At the HSE06 level, tetragonal FeCu3Ni3 (space group I4mm, No. 107) (remark: doubtful: it relaxed to a cell whose proportions differ from the given one's by over 8%) shows a net magnetization of 0.8 μB/atom. According to r²SCAN+D3(BJ), rhombohedral Mg4Au3Ga (space group R-3m, No. 166) has a DOS within ~0.2 eV of E_F of 0.269 states/eV per atom. At the HSE06 level, triclinic CdGa2S2Se2 (space group P1, No. 1) (on the lattice of MnGa2S2Se2) shows a Θ_D (elastic) of 253.6 K. At the PBEsol level, orthorhombic MgFe2O3 (space group Immm, No. 71) shows an atomic volume of 9 Å³ per atom. At the PBEsol level, monoclinic Ti3Fe2Co (space group Cm, No. 8) shows a mean distance between the titanium site and the 8 closest atoms of 2.589 Å. According to r2SCAN, D019 trititanium aluminide (+1.2% biaxial strain in the (10-10) plane) has an elastic strain energy of 3.219 meV/atom and an average in-plane normal stress (+ tensile, − compressive) of 2.639 GPa. According to r2SCAN, monoclinic AlAu3O6 (space group C2/m, No. 12) (-0.5% uniaxial strain along [010]) has an atomic volume of 12 Å³ per atom. At the OFR2 level, trigonal HfNbInC (space group P-3m1, No. 164) shows an atomic volume of 16 Å³ per atom.